Computed values

When rhombohedral Ba2STe (R-3m, No. 166) is calculated with r2SCAN, the unit cell dimension a is 4.751 Å, the c-axis lattice parameter is 23.45 Å, the ρ is 4.720 g cm⁻³ and the mean nearest-neighbor separation is 3.319 Å.
When YIn2GaN4 (Pm) is calculated with HSE06, the unit cell dimension a is 5.503 Å, the b-axis length is 3.510 Å, the c-axis lattice parameter is 6.177 Å, the ρ is 6.183 g cm⁻³, the mean nearest-neighbor separation is 2.068 Å and the β (conventional cell) is 90.39 degrees.
Experimentally, CeFeGe3 (I4mm) has a = 4.332 Å (BaNiSn3 type). We ran r2SCAN on tetragonal CeFeGe3 (I4mm, No. 107) and found that its unit cell dimension a is 4.261 Å, its c-axis lattice parameter is 9.888 Å, its ρ is 7.654 g cm⁻³, its mean nearest-neighbor separation is 2.432 Å, its minimum first-shell distance around Ge is 2.240 Å and its distance from Ge to its farthest first-shell neighbor is 2.311 Å.
When monoclinic SnGe2SiO8 (C2/m, No. 12) is calculated with r2SCAN, the unit cell dimension a is 8.781 Å, the b-axis length is 5.852 Å, the c-axis lattice parameter is 4.471 Å, the ρ is 6.073 g cm⁻³, the mean nearest-neighbor separation is 1.841 Å and the β (conventional cell) is 91.04 degrees.